{"compound": "SrBa₃Br₄I₄", "space_group": "I4mm", "method": "PET-OMat-S (machine-learned potential)", "mean atomic volume [A^3/atom]": 39}
{"compound": "Ga₂AuLa₃", "space_group": "P4/mmm", "method": "r²SCAN", "ΔH_f [eV per atom]": -0.7}
{"compound": "Sn₃PtBa", "space_group": "I4mm", "method": "LAK", "mean atomic volume [A^3/atom]": 28}
{"compound": "2H-CuAlO2", "space_group": "P63/mmc", "system": "+1.6% biaxial strain in the (10-10) plane, other dimensions held", "method": "GGA-PBEsol", "ΔE vs. the undeformed cell [meV atom⁻¹]": 7.211, "mean in-plane stress (negative in compression) [GPa]": 7.881}